First-principles data

## Sc3CoC4(0 1 0) (Immm, #71), thickness t = 8.6 Å
PBEsol results
γ_surf: 2.7 J/m2

## marcasite-type ruthenium diarsenide(1 0 0), thickness t = 5.4 Å
PET-MAD-S 1.6 (machine-learned potential) results
γ_surf: 2.1 J/m2

## ordered In0.6Al0.4P(11-20) (R3m, #160), thickness t = 6.1 Å
PBEsol results
γ_surf: 0.8 J/m2

## CuAl2-type Zr2Ni(1 0 1), thickness t = 4.1 Å
PET-OMAD-S (machine-learned potential) results
γ_surf: 1.8 J/m2